With r²SCAN, we obtain for a 2D form of InBiSe3 (uniaxial strain εyy = +3.6%, y in-plane and ⊥ shortest lattice vector) an electron affinity of 5.04 eV. Calculations on a 2D form of GeSe2 (germanium diselenide) (with the lattice vectors of TiSe2) with r²SCAN yield an electron affinity of 5.63 eV.